r²SCAN predicts that TiCoIrAl (F-43m) has a states at the Fermi level per eV per atom of its element (Ti 3d) of 0.38, a states at the Fermi level per eV per atom of its element (Co 3d) of 0.26, a states at the Fermi level per eV per atom of its element (Ir 5d) of 0.19 and a states at the Fermi level per eV per atom of its element (Al 3p) of 0.18. r²SCAN gives TiNbAuGa (Pmmm, No. 47) a states at the Fermi level per eV per atom of its element (Ti 3d) of 0.81, a states at the Fermi level per eV per atom of its element (Nb 4d) of 0.77, a states at the Fermi level per eV per atom of its element (Au 5d) of 0.15, a states at the Fermi level per eV per atom of its element (Ga 4s) of 0.005 and a states at the Fermi level per eV per atom of its element (Ga 4p) of 0.21. r²SCAN gives Nb₃MnGa₂C₂ (P3m1, No. 156) a states at the Fermi level per eV per atom of its element (Nb 4d) of 0.61, a states at the Fermi level per eV per atom of its element (Mn 3d) of 0.57, a states at the Fermi level per eV per atom of its element (Ga 4s) of 0.007, a states at the Fermi level per eV per atom of its element (Ga 4p) of 0.13 and a states at the Fermi level per eV per atom of its element (C 2p) of 0.060. r²SCAN predicts that CaZrFe₂Si₂C (Cm, No. 8) has a states at the Fermi level per eV per atom of its element (Ca 3d) of 0.22, a states at the Fermi level per eV per atom of its element (Zr 4d) of 0.50, a states at the Fermi level per eV per atom of its element (Fe 3d) of 0.63, a states at the Fermi level per eV per atom of its element (Si 3p) of 0.14 and a states at the Fermi level per eV per atom of its element (C 2p) of 0.098. r²SCAN gives Pd3Ag4Au2 (C2/m) a states at the Fermi level per eV per atom of its element (Pd 4d) of 0.27, a states at the Fermi level per eV per atom of its element (Ag 4d) of 0.038 and a states at the Fermi level per eV per atom of its element (Au 5d) of 0.073. r²SCAN predicts that Pd₂SnP (Pnma, No. 62) has a states at the Fermi level per eV per atom of its element (Pd 4d) of 0.17, a states at the Fermi level per eV per atom of its element (Sn 5s) of 0.047, a states at the Fermi level per eV per atom of its element (Sn 5p) of 0.27 and a states at the Fermi level per eV per atom of its element (P 3p) of 0.32. r²SCAN gives Y₂MgPt₄Ge₃ (P-4m2, No. 115) a states at the Fermi level per eV per atom of its element (Y 4d) of 0.75, a states at the Fermi level per eV per atom of its element (Pt 5d) of 0.58, a states at the Fermi level per eV per atom of its element (Ge 4s) of 0.038 and a states at the Fermi level per eV per atom of its element (Ge 4p) of 0.51. r²SCAN gives Y₇SiSe₅ (Cmcm, No. 63) a states at the Fermi level per eV per atom of its element (Y 4d) of 0.76, a states at the Fermi level per eV per atom of its element (Si 3p) of 0.073 and a states at the Fermi level per eV per atom of its element (Se 4p) of 0.061. r²SCAN predicts that YCo₄Zn₈ (I4/mmm, No. 139) has a states at the Fermi level per eV per atom of its element (Y 4d) of 0.92, a states at the Fermi level per eV per atom of its element (Co 3d) of 0.50 and a states at the Fermi level per eV per atom of its element (Zn 3d) of 0.010. r²SCAN predicts that TiCu₄ZnAl₂ (I4₁/amd, No. 141) has a states at the Fermi level per eV per atom of its element (Ti 3d) of 0.63, a states at the Fermi level per eV per atom of its element (Cu 3d) of 0.052, a states at the Fermi level per eV per atom of its element (Zn 3d) of 0.006 and a states at the Fermi level per eV per atom of its element (Al 3p) of 0.13. r²SCAN gives SnGe (P6₃mc, No. 186) a states at the Fermi level per eV per atom of its element (Sn 5s) of 0.001, a states at the Fermi level per eV per atom of its element (Sn 5p) of 0.006, a states at the Fermi level per eV per atom of its element (Ge 4s) of 0.001 and a states at the Fermi level per eV per atom of its element (Ge 4p) of 0.012. r²SCAN predicts that Ba₂AgIn₄Sn₃ (P-4m2, No. 115) has a states at the Fermi level per eV per atom of its element (Ba 5d) of 0.40, a states at the Fermi level per eV per atom of its element (Ag 4d) of 0.043, a states at the Fermi level per eV per atom of its element (In 5s) of 0.13, a states at the Fermi level per eV per atom of its element (In 5p) of 0.30, a states at the Fermi level per eV per atom of its element (Sn 5s) of 0.075 and a states at the Fermi level per eV per atom of its element (Sn 5p) of 0.23. r²SCAN gives TaVB₄ (P6/mmm, No. 191) a states at the Fermi level per eV per atom of its element (Ta 5d) of 0.47, a states at the Fermi level per eV per atom of its element (V 3d) of 1.22 and a states at the Fermi level per eV per atom of its element (B 2p) of 0.096. r²SCAN predicts that Sc₂HfRu₃ (P-3m1, No. 164) has a states at the Fermi level per eV per atom of its element (Sc 3d) of 0.43, a states at the Fermi level per eV per atom of its element (Hf 5d) of 0.43 and a states at the Fermi level per eV per atom of its element (Ru 4d) of 0.40. r²SCAN predicts that YPd₃Ge₂ (C2/m, No. 12) has a states at the Fermi level per eV per atom of its element (Y 4d) of 0.61, a states at the Fermi level per eV per atom of its element (Pd 4d) of 0.30, a states at the Fermi level per eV per atom of its element (Ge 4s) of 0.034 and a states at the Fermi level per eV per atom of its element (Ge 4p) of 0.47. r²SCAN predicts that Pd₅In₂ (Pnma, No. 62) has a states at the Fermi level per eV per atom of its element (Pd 4d) of 0.18, a states at the Fermi level per eV per atom of its element (In 5s) of 0.082 and a states at the Fermi level per eV per atom of its element (In 5p) of 0.20. r²SCAN predicts that Na₂LiAu₃ (P6₃/mmc, No. 194) has a states at the Fermi level per eV per atom of its element (Au 5d) of 0.057. r²SCAN gives Sc₄Co₂RuSn (R-3m, No. 166) a states at the Fermi level per eV per atom of its element (Sc 3d) of 0.28, a states at the Fermi level per eV per atom of its element (Co 3d) of 0.14, a states at the Fermi level per eV per atom of its element (Ru 4d) of 0.090, a states at the Fermi level per eV per atom of its element (Sn 5s) of 0.013 and a states at the Fermi level per eV per atom of its element (Sn 5p) of 0.057. r²SCAN gives V5Mn (Cmmm) a states at the Fermi level per eV per atom of its element (V 3d) of 0.98 and a states at the Fermi level per eV per atom of its element (Mn 3d) of 0.44. r²SCAN predicts that YSc₂RhAl₃Si₂ (Amm2, No. 38) has a states at the Fermi level per eV per atom of its element (Y 4d) of 0.42, a states at the Fermi level per eV per atom of its element (Sc 3d) of 0.54, a states at the Fermi level per eV per atom of its element (Rh 4d) of 0.28, a states at the Fermi level per eV per atom of its element (Al 3p) of 0.16 and a states at the Fermi level per eV per atom of its element (Si 3p) of 0.076. r²SCAN predicts that Y₃Ni₇Si₂ (R-3m, No. 166) has a states at the Fermi level per eV per atom of its element (Y 4d) of 0.55, a states at the Fermi level per eV per atom of its element (Ni 3d) of 0.68 and a states at the Fermi level per eV per atom of its element (Si 3p) of 0.37. r²SCAN gives La5Mg2Al (I4/mmm) a states at the Fermi level per eV per atom of its element (La 5d) of 1.28, a states at the Fermi level per eV per atom of its element (La 4f) of 0.13 and a states at the Fermi level per eV per atom of its element (Al 3p) of 0.75. r²SCAN predicts that Mg₂Rh₅SnP₂ (P4/mbm, No. 127) has a states at the Fermi level per eV per atom of its element (Rh 4d) of 0.41, a states at the Fermi level per eV per atom of its element (Sn 5s) of 0.038, a states at the Fermi level per eV per atom of its element (Sn 5p) of 0.25 and a states at the Fermi level per eV per atom of its element (P 3p) of 0.23. r²SCAN gives La₃Rh₂Cu₂Ge₂Si₂ (Immm, No. 71) a states at the Fermi level per eV per atom of its element (La 5d) of 0.97, a states at the Fermi level per eV per atom of its element (La 4f) of 0.075, a states at the Fermi level per eV per atom of its element (Rh 4d) of 0.39, a states at the Fermi level per eV per atom of its element (Cu 3d) of 0.11, a states at the Fermi level per eV per atom of its element (Ge 4s) of 0.019 and a states at the Fermi level per eV per atom of its element (Ge 4p) of 0.24. r2SCAN+rVV10 gives Na₃Ce₂PaSe₆ (C2/m, No. 12) a states at the Fermi level per eV per atom of its element (Ce 5d) of 0.66, a states at the Fermi level per eV per atom of its element (Ce 4f) of 0.90, a states at the Fermi level per eV per atom of its element (Pa 6d) of 0.63, a states at the Fermi level per eV per atom of its element (Pa 5f) of 1.97 and a states at the Fermi level per eV per atom of its element (Se 4p) of 0.048. r²SCAN predicts that ScNiRhGe₃ (I4/mmm, No. 139) has a states at the Fermi level per eV per atom of its element (Sc 3d) of 0.79, a states at the Fermi level per eV per atom of its element (Ni 3d) of 0.26, a states at the Fermi level per eV per atom of its element (Rh 4d) of 0.33, a states at the Fermi level per eV per atom of its element (Ge 4s) of 0.036 and a states at the Fermi level per eV per atom of its element (Ge 4p) of 0.21. r²SCAN gives Ba₂IrGa₇ (P-4m2, No. 115) a states at the Fermi level per eV per atom of its element (Ba 5d) of 0.35, a states at the Fermi level per eV per atom of its element (Ir 5d) of 0.70, a states at the Fermi level per eV per atom of its element (Ga 4s) of 0.063 and a states at the Fermi level per eV per atom of its element (Ga 4p) of 0.24. r²SCAN gives Zr₂NiIr (Amm2, No. 38) a states at the Fermi level per eV per atom of its element (Zr 4d) of 0.92, a states at the Fermi level per eV per atom of its element (Ni 3d) of 0.33 and a states at the Fermi level per eV per atom of its element (Ir 5d) of 0.28. r²SCAN gives Ba₂PdIn₃ (Cm, No. 8) a states at the Fermi level per eV per atom of its element (Ba 5d) of 0.27, a states at the Fermi level per eV per atom of its element (Pd 4d) of 0.12, a states at the Fermi level per eV per atom of its element (In 5s) of 0.035 and a states at the Fermi level per eV per atom of its element (In 5p) of 0.27. r²SCAN gives W5Si3-type pentavanadium trisilicide a states at the Fermi level per eV per atom of its element (V 3d) of 0.76 and a states at the Fermi level per eV per atom of its element (Si 3p) of 0.056. r²SCAN gives B31 rhodium monogermanide a states at the Fermi level per eV per atom of its element (Rh 4d) of 0.52, a states at the Fermi level per eV per atom of its element (Ge 4s) of 0.052 and a states at the Fermi level per eV per atom of its element (Ge 4p) of 0.30. r²SCAN predicts that Ti₅Si₄ (P4₁2₁2, No. 92) has a states at the Fermi level per eV per atom of its element (Ti 3d) of 0.94 and a states at the Fermi level per eV per atom of its element (Si 3p) of 0.093.